{"formula": "Si27C18O45H54 model of porous organosilicate glass (SiCOH) with two methyls for every three silicon atoms", "case": "reaction Si-O + H2O → Si-OH + H-O of one molecule with one Si-O bond, attack at the Si of one SiO3C1 unit, 1.63 Å bond taken as typical, leaving O shared by 2 Si with a bridging angle of 133°", "xc": "r2SCAN on r2SCAN+rVV10 geometries", "remark": "not checked against measurements; the glass is a bond-switching model", "energy of the molecule beside the bond before it reacts (relative to the free gas and the empty glass) [eV]": -0.21}
{"formula": "phosphosilicate glass (PSG) with P:Si = 1:8 (Si32P4O74 model)", "case": "reaction Si-O + H2 → Si-H + H-O of one molecule with one Si-O bond, one site chosen for a low-lying TS, d(Si–O) = 1.63 Å, ∠Si–O–Si = 127°, 4 O on the attacked Si, 2 Si on the leaving O", "xc": "rev-vdW-DF2 on r2SCAN+rVV10 geometries", "remark": "not checked against measurements; the glass is a bond-switching model", "energy of the molecule beside the bond before it reacts (relative to the free gas and the empty glass) [eV]": -0.11}
{"formula": "amorphous SiBCN with 8 at.% H (Si28B24N54C8H10 model)", "case": "reaction Si-N + HF → Si-F + H-N of one molecule with one Si-N bond, one representative scissile bond (1.74 Å), attacked Si centre bound to 4 N, leaving-group N bound to 1 B and 2 Si at 116° and 121° to the scissile bond", "xc": "r2SCAN+rVV10", "remark": "not checked against measurements; the glass is a bond-switching model; other bonds change too; this glass's gap and easiest reactions may be those of defects", "energy of the molecule beside the bond before it reacts (relative to the free gas and the empty glass) [eV]": 0.08}
{"formula": "Si2N2O with an amorphous structure", "case": "reaction Si-O + H2 → Si-H + H-O of one molecule with one Si-O bond, at one Si–O–Si linkage of 120°, 1.63 Å breaking bond selected for a low-energy saddle point, target Si bonded to 3 O and 1 N, leaving O to 2 Si", "xc": "PBE0-D3(BJ) on r2SCAN+rVV10 geometries", "remark": "not checked against measurements; a learned potential made the glass", "energy of the molecule beside the bond before it reacts (relative to the free gas and the empty glass) [eV]": -0.14}
{"formula": "Si28B6P4O75 model of BPSG with three B and two P for every 14 Si", "case": "reaction B-O + H2O → B-OH + H-O of one molecule with one B-O bond, for one 1.38 Å bond taken as typical, with O (linking 1 B and 1 P at 142°) displaced from the attacked B (3-fold coordinated by O)", "xc": "PBE0-D3(BJ) on r2SCAN+rVV10 geometries", "remark": "not checked against measurements; the glass is a bond-switching model", "energy of the molecule beside the bond before it reacts (relative to the free gas and the empty glass) [eV]": -0.43}
{"formula": "H-free a-SiO_xC_y with 9 at.% C (cell composition Si42C10O64)", "case": "reaction Si-O + NH3 → Si-NH2 + H-O of one molecule with one Si-O bond, single site chosen for a low-energy TS and product: bond length 1.68 Å, Si under attack bound to 3 O and 1 C, departing O bound to 2 Si with a bond angle of 125°", "xc": "rev-vdW-DF2 on r2SCAN+rVV10 geometries", "remark": "not checked against measurements; the glass is a bond-switching model", "energy of the molecule beside the bond before it reacts (relative to the free gas and the empty glass) [eV]": -0.81}
{"formula": "hydrogenated amorphous silicon carbonitride (SiCN:H) with 39% H (modelled as Si36N22C28H54)", "case": "reaction Si-CH3 + HCl → Si-Cl + CH4 of one molecule with one Si-CH3 bond, at one 1.87 Å bond picked as typical, with the attacked Si bonded to 1 H and 3 C, and the leaving C to 3 H and 1 Si at angles of 105°, 113° and 114° to the bond", "xc": "r2SCAN on r2SCAN+rVV10 geometries", "remark": "not checked against measurements; the glass is a bond-switching model", "energy of the molecule beside the bond before it reacts (relative to the free gas and the empty glass) [eV]": -0.35}
{"formula": "amorphous SiO2", "case": "reaction Si-O + HCl → Si-Cl + H-O of one molecule with one Si-O bond, at one 1.63 Å bond picked for a low product, with the attacked Si bonded to 4 O, and the leaving O to 2 Si at an angle of 143° to the bond", "xc": "rev-vdW-DF2 on r2SCAN+rVV10 geometries", "remark": "not checked against measurements; a learned potential made the glass", "energy of the molecule beside the bond before it reacts (relative to the free gas and the empty glass) [eV]": -0.42}
{"formula": "a-SiC:H with 42 at.% H (modeled as Si40C44H60)", "case": "reaction Si-CH3 + H2 → Si-H + CH4 of one molecule with one Si-CH3 bond, attack at Si in 4-fold C coordination, breaking a typical 1.88 Å bond to C, which has 3 H and 1 Si nearest neighbors and bond angles of 106°, 108° and 120° with that bond", "xc": "PBE0-D3(BJ) on r2SCAN+rVV10 geometries", "remark": "not checked against measurements; the glass is a bond-switching model", "energy of the molecule beside the bond before it reacts (relative to the free gas and the empty glass) [eV]": 0.06}
{"formula": "amorphous SiO2 with one OH group to six Si (modelled as Si36O75H6)", "case": "reaction Si-O + NH3 → Si-NH2 + H-O of one molecule with one Si-O bond, at one 1.64 Å bond picked for a low transition state, with the attacked Si bonded to 4 O, and the leaving O to 2 Si at an angle of 120° to the bond", "xc": "r2SCAN+rVV10", "remark": "not checked against measurements; the glass is a bond-switching model", "energy of the molecule beside the bond before it reacts (relative to the free gas and the empty glass) [eV]": -0.59}
{"formula": "OSG network (SiCOH) of composition Si22C22O33H66 with as many CH3 groups as silicon atoms", "case": "reaction Si-O + HCl → Si-Cl + H-O of one molecule with one Si-O bond, attack at the Si of one SiO3C1 unit, 1.61 Å bond taken as typical, leaving O shared by 2 Si with a bridging angle of 149°", "xc": "r2SCAN+rVV10", "remark": "not checked against measurements; the glass is a bond-switching model", "energy of the molecule beside the bond before it reacts (relative to the free gas and the empty glass) [eV]": -0.49}
{"formula": "FSG (SiOF) with 7 at.% F (modeled as Si36F8O68)", "case": "reaction Si-O + HF → Si-F + H-O of one molecule with one Si-O bond, one bond selected for low E_product, r = 1.63 Å, θ(Si–O–Si) = 123°, nearest neighbors of attacked Si: 4 O, of leaving O: 2 Si", "xc": "r2SCAN on r2SCAN+rVV10 geometries", "remark": "not checked against measurements; the glass is a bond-switching model", "energy of the molecule beside the bond before it reacts (relative to the free gas and the empty glass) [eV]": -0.30}